monoclinic Li2Al (space group C2/m, #12)
functional: r²SCAN
average nearest-neighbor distance at the 12-coordinate Li site: 2.900 angstrom